Computed values

With DD-r2SCAN, we obtain for an O vacancy paired with Sc incorporated on the Hf sublattice in ordered Hf0.5Zr0.5O2 in Pc, #7 (O site, 2 Hf + 2 Zr neighbours at a mean 2.19 Å, net moment 0 μB at charge -1 and 1 μB at charge -2) (remark: the pair isn't bound at some charges; the host also self-traps holes; such values missed their lab check) a vertical emission energy if radiative (hole capture at charge -2) of 4.86 eV.
Calculations on vanadium incorporated on the Ga sublattice in beta-Ga2O3 in C2/m, #12 (6-coordinate Ga site, mean Ga–O bond length 2.00 Å, spin-only moments 0 μB (charge +2) and 1 μB (charge +1), charge +2 in a higher-lying local minimum) with HSE06 (remark: such energies were too low in their lab check) yield a vertical emission energy if radiative (electron capture at charge +2) of 1.94 eV.
Calculations on Ti incorporated on the Si sublattice paired with Mg incorporated on the Si sublattice in beta-N4Si3 in P6_3/m, #176 (net magnetization 0 μB (q = 0), 1 μB (q = -1), metastable geometry for q = -1) with HSE06 (remark: such energies were too low in their lab check) yield a vertical emission energy if radiative (electron capture at charge 0) of 1.55 eV and a vertical photoionization energy (hole release from charge 0) of 4.22 eV.
Calculations on N incorporated on the O sublattice in hafnon (HfO4Si) (net magnetization 0 μB (q = +5), 1 μB (q = +4), metastable geometry for q = +4) with DD-r2SCAN (remark: it has rearranged away from the named sites; the same atoms are lower as another defect; a lower electronic state was found; an unsure charge correction; such values missed their lab check) yield a vertical emission energy if radiative (electron capture at charge +5) of 5.47 eV and a vertical photoionization energy (hole release from charge +5) of 3.12 eV.
Calculations on Al on Si's site in 3C-SiC in F-43m (net spin 1 μB at charge 0 and 0 μB at charge -1) with DD-r2SCAN (remark: such values missed their lab check) yield a vertical emission energy if radiative (electron capture at charge 0) of 1.95 eV and a vertical photoionization energy (hole release from charge 0) of 0.65 eV.
Calculations on H at an interstitial site paired with Nb incorporated on the Hf sublattice in monoclinic HfO2 (net magnetization 0 μB (q = 0), 1 μB (q = -1)) with r2SCAN (remark: such energies were too low in their lab check) yield a vertical emission energy if radiative (electron capture at charge 0) of 0.17 eV and a vertical photoionization energy (electron release from charge -1) of 1.84 eV.
Calculations on Nb incorporated on the Cd sublattice in zinc-blende CdTe (net magnetization 1 μB (q = +2), 2 μB (q = +1)) with HISS (remark: such values missed their lab check) yield a vertical emission energy if radiative (electron capture at charge +2) of 1.52 eV and a vertical photoionization energy (hole release from charge +2) of 0.33 eV.
Calculations on vanadium incorporated on the Ti sublattice in anatase (O2Ti) (net magnetization 0 μB (q = +1), 1 μB (q = 0)) with DD-r2SCAN (remark: the host also self-traps holes; such values missed their lab check) yield a vertical emission energy if radiative (hole capture at charge 0) of 1.28 eV and a vertical photoionization energy (hole release from charge +1) of 3.31 eV.
With HISS, we obtain for Mo on Al's site in α-Al2O3 in R-3c (net spin 0 μB at charge -3 and 1 μB at charge -4, in a metastable form at charge -3) (remark: a lower electronic state was found; an unsure charge correction; such values missed their lab check) a vertical emission energy if radiative (electron capture at charge -3) of 1.19 eV, a vertical photoionization energy (electron release from charge -4) of 3.42 eV, a vertical emission energy if radiative (hole capture at charge -4) of 6.02 eV and a vertical photoionization energy (hole release from charge -3) of 8.26 eV.
With HSE06, we obtain for a native N interstitial paired with In incorporated on the Ga sublattice in alpha-GaN (net magnetization 1 μB (q = +2), 2 μB (q = +1)) (remark: the pair isn't bound at some charges; such energies were too low in their lab check) a vertical emission energy if radiative (electron capture at charge +2) of 1.75 eV and a vertical photoionization energy (hole release from charge +2) of 1.46 eV.
With HISS, we obtain for Ni incorporated on the Y sublattice in cubic O3Y2 in Ia-3, #206 (6-coordinate Y site, mean Y–O bond length 2.28 Å, spin-only moments 1 μB (charge +2) and 0 μB (charge +1), charge +2 in a higher-lying local minimum) (remark: the same atoms are lower as another defect; such values missed their lab check) a vertical emission energy if radiative (electron capture at charge +2) of 4.45 eV.
Calculations on interstitial C in zinc-blende GaAs in F-43m (net spin 1 μB at charge +1 and 2 μB at charge 0, in a metastable form at charge +1) with HISS (remark: the spin is unsure; such values missed their lab check) yield a vertical emission energy if radiative (electron capture at charge +1) of 1.27 eV, a vertical photoionization energy (electron release from charge 0) of 1.62 eV, a vertical emission energy if radiative (hole capture at charge 0) of 0.10 eV and a vertical photoionization energy (hole release from charge +1) of 0.45 eV.